First-principles data

| compound | space group | system | theory | remark | result |
|---|---|---|---|---|---|
| Hf2CaBaO6 | No. 123 | - | SevenNet-0 (machine-learned potential) | - | lowest optical phonon frequency at Γ (imaginary shown as negative) -122.8 cm^-1 |
| CoKO2 | No. 67 | biaxial ε∥ = +2%, (001) plane | LDA | - | magnetization M 0.00 Bohr magnetons per atom |
| ZrPt7Si8 | Pm | - | r2SCAN | - | electronic density of states near the Fermi level (within about 0.4 eV) 0.323 states/eV per atom |
| TiZrSi2 | No. 31 | -1.5% [100] uniaxial strain | PBE | - | theoretical bandgap 0.00 eV |
| Zr2O3S | No. 25 | +2% biaxial (001) strain at constant perpendicular cell length | PBE | - | average nearest-neighbour interatomic distance 2.122 Å; shortest bond length from S to its first coordination sphere 2.603 Å; maximum first-shell bond length around sulfur 2.799 Å |
| SiC3 | No. 160 | - | PBE0@PBE | - | theoretical bandgap 3.01 eV |
| B2TaNbO8 | No. 119 | - | MACE-MPA-0 (machine-learned potential) | - | lowest optical phonon frequency at Γ (imaginary shown as negative) 171.4 cm^-1 |
| HfMgK2O4 | No. 12 | +2% [001] uniaxial strain | revPBE | - | CBM effective mass 0.81 m_e |
| Ca2NF | P-3m1 | - | PBE | - | theoretical minimum direct band gap 1.712 eV |
| BiNbK2O6 | No. 225 | - | SevenNet-l3i5 (machine-learned potential) | - | lowest optical phonon frequency at Γ (imaginary shown as negative) 46.92 cm^-1 |
| tungsten diselenide | - | 2D sheet, ε_biax = +2% in plane | PBE | - | lowest optical phonon frequency at Γ (imaginary shown as negative) 165.1 cm^-1 |
| Al2Ni2CoTi | No. 38 | - | EAM (force field) | doubtful: it relaxed to a cell whose proportions differ from the given one's by over 8% | bulk modulus B 85 GPa |
| InB7N8 | No. 35 | at p = 4 GPa | HSE06@PBE | - | theoretical minimum direct band gap 4.069 eV |
| Sn3S2Se4 | No. 146 | at p = 1 GPa | PBE+D3(BJ) | - | V/N 23.8 Å³/atom |
| Heusler InAg2Li | - | - | MACE-MPA-0 (machine-learned potential) | without LO-TO splitting | highest Γ-point phonon frequency 269 cm^-1 |
| manganese selenide | No. 119 | biaxial ε∥ = -1%, (110) plane | PBE | - | maximum site-projected spin moment 4.008 μB; ΔE vs. the undeformed cell 0.658 meV per atom; mean in-plane stress σ∥ (positive = tensile) -0.396 GPa |
| C15 YNi2 | - | - | PET-OMat-S (machine-learned potential) | - | GH 46.95 GPa; Young's modulus (Voigt–Reuss–Hill average) 124.2 GPa; single-crystal elastic constant C11 165.1 GPa; single-crystal elastic constant C12 92.54 GPa; single-crystal elastic constant C44 55.81 GPa; polycrystalline Poisson's ratio ν (Hill average) 0.323 |
| MoZr2N3 | No. 164 | at the lattice parameters of Ti2MoN3 | PBEsol | - | average nearest-neighbour interatomic distance 2.104 Å; mean bond length between the Zr site and its 6 nearest neighbours 2.139 Å |
| ZnMgNI | No. 160 | - | r2SCAN | - | V/N 17.1 Å³/atom |
| dinickel silicide | No. 189 | at p = 5 GPa | optB88-vdW | - | electronic density of states near the Fermi level (within about 0.2 eV) 0.374 states/eV per atom |
| HfTaCN | No. 160 | - | CHGNet 0.3.0 (machine-learned potential) | - | V/N 11.5 Å³/atom |
| Ge5Si3 | No. 25 | -1.5% [100] uniaxial strain | PBEsol | - | V/N 21.6 Å³/atom |
| hafnium germanate | No. 59 | - | PBE | doubtful | volumetric mass density 7.080 g/cc; length of lattice vector a 3.135 Å; length of lattice vector b 3.773 Å; c 12.50 Å |
| Ru3AuAlB7 | Pm | +2% biaxial strain in the (001) plane, other dimensions held | PET-MAD-S 1.6 (machine-learned potential) | - | ΔE vs. the undeformed cell 12.24 meV per atom; mean in-plane stress σ∥ (positive = tensile) 9.024 GPa |
| SnZrTe | No. 129 | at the lattice parameters of ZrGeTe | LDA | - | lowest optical phonon frequency at Γ (imaginary shown as negative) 98.32 cm^-1 |
| FeRuBa3O6 | No. 167 | - | PBE+U | - | V/N 15.7 Å³/atom |
| Cd4SSe3 | P3m1 | - | PBEsol | - | formation energy from the elements -0.58 eV per atom |
| Al5Co2 | No. 12 | +2.4% biaxial (100) strain at constant perpendicular cell length | LDA | - | average nearest-neighbour interatomic distance 2.488 Å; shortest bond length from Co to its first coordination sphere 2.477 Å; maximum first-shell bond length around cobalt 2.734 Å |
| Sn3GeO8 | C2/m | -2.4% uniaxial strain along [010] | PBEsol | - | length of lattice vector a 9.393 Å; length of lattice vector b 6.127 Å; c 4.755 Å; volumetric mass density 6.757 g/cc; average nearest-neighbour interatomic distance 1.960 Å; shortest bond length from Sn to its first coordination sphere 2.016 Å |
| FeMn2Rb3F9 | No. 194 | - | PBE+U | - | formation energy from the elements -2.94 eV per atom |
| Ti3LaBa2O9 | No. 164 | - | LDA | - | V/N 12.1 Å³/atom |
| CdCo3N | No. 221 | - | PBEsol | - | electronic density of states near the Fermi level (within about 0.2 eV) 0.963 states/eV per atom; spin polarization around the Fermi energy -48.14 %; maximum site-projected spin moment 1.026 μB; direction-averaged ωp 3.585 eV; orientationally averaged ρλ figure of merit 10.87 10⁻¹⁶ Ω m² |